First-principles data

Q: What does r2SCAN+D3(BJ) give for AgS$_2$Sc (R$\bar{3}$m, No. 166) (remark: doubtful: it includes the strain energy of another functional's geometry)?
A: The E$_f$ is -1.47 eV atom⁻¹.

Q: What does PET-OMat-S (machine-learned potential) give for AlSiTi (P3$_2$12, No. 153)?
A: The frequency of the lowest Γ-point optical mode (negative values denote imaginary frequencies) is 70.29 1/cm.